1. Ta₂NbTe₆ (tantalum niobium telluride) (space group C2/m): r2SCAN+rVV10 magnitude of e²qQ/h at the Nb site 46.7 MHz, highest Nb NQR frequency 7.17 MHz
2. Ag₅AuTe₄ (silver gold telluride) (space group C2/m): r2SCAN+rVV10 average interband dielectric loss factor ε″ over the 800–2500 nm band 12
3. C₂₈H₂₄N₆ (space group P1̄): r2SCAN+rVV10 average Bader volume per C atom 9.6 Å³, average Bader volume per H atom 6.2 Å³, average Bader volume per N atom 14.3 Å³
4. intermetallic Mg₆Ir₂Pd (space group P3̄m1): DFT (r2SCAN) average Bader volume per Mg atom 6.1 Å³, average Bader volume per Ir atom 43.3 Å³, average Bader volume per Pd atom 25.8 Å³
5. intermetallic Ac₅TlAl₅ (space group P6̄m2): DFT (r2SCAN) real permittivity ε′ at 633 nm -2.1, ε2 at 633 nm 28
6. Ba₄SnSb (barium tin antimonide) (space group I4₁/amd): DFT (r2SCAN) calculated E_gap with SO coupling 0.00 eV
7. Zr4AuInN2 (space group P-6m2): DFT (r2SCAN) ρ × λ (worst axis) 39.4 ×10⁻¹⁶ Ω m²
8. ZnNiMnF₆ (zinc nickel manganese fluoride) (space group P3̄1c): r2SCAN+U Zn 3d orbital occupancy per atom 10, occupied Zn 3d band center relative to the valence band maximum -4.36 eV, Ni 3d orbital occupancy per atom 8.2, occupied Ni 3d band center relative to the valence band maximum -2.76 eV, Mn 3d orbital occupancy per atom 5.1, occupied Mn 3d band center relative to the valence band maximum -1.57 eV
9. intermetallic SrCaPdCu (space group Amm2): DFT (r2SCAN) reflectivity at 450 nm 44 %, reflectivity at 550 nm 55 %, reflectivity at 633 nm 59 %, reflectivity at 650 nm 59 %
10. V₃CrGa₂N₂ (vanadium chromium gallium nitride) (space group P3m1): DFT (r2SCAN) K0 161 GPa
11. RbTl(BH₄)₂ (space group R3̄m): DFT (r2SCAN) electron mass m* in the basal (ab) plane 1.2 mₑ, electron mass parallel to the c-axis 1.0 mₑ
12. intermetallic Ta₅Mn₆Al (space group Immm): DFT (r2SCAN) DOS at the Fermi level 0.60 per eV per atom
13. intermetallic Y₄ZnBi (space group F4̄3m): DFT (r2SCAN) Y 4d orbital occupancy per atom 2.1, barycentre of the filled part of the Y 4d band referenced to the Fermi energy -1.40 eV, Zn 3d orbital occupancy per atom 9.9, barycentre of the filled part of the Zn 3d band referenced to the Fermi energy -7.09 eV, Bi 6s orbital occupancy per atom 1.6, barycentre of the filled part of the Bi 6s band referenced to the Fermi energy -11.36 eV
14. intermetallic Zr₂Zn₃ (space group Cmcm): DFT (r2SCAN) 4d-projected local density of states at the Fermi level per eV per zirconium atom 1.31, 3d-projected local density of states at the Fermi level per eV per zinc atom 0.022
15. Nb₂BN (space group Cmcm): DFT (r2SCAN) real permittivity ε′ at 633 nm 4.9, ε2 at 633 nm 18
16. KNF₆ (space group R3̄m): r2SCAN shifted to the HSE06 gap n∞ 1.54, electronic contribution to the dielectric constant 2.38, refractive index at 589 nm 1.56, zero-frequency electronic birefringence Δn(0) 0.009, birefringence value (Δn) at λ = 589 nm 0.011, Abbe number (νd) 47